Computed values

When the gas-phase dissociative electron attachment e⁻ + HfF2Cl2 → HfFCl2⁻ + F is calculated with ωB97M-V//ωB97X-D3(BJ) (remark: not checked against measurements), the thermochemical threshold at 0 K is 5.54 eV.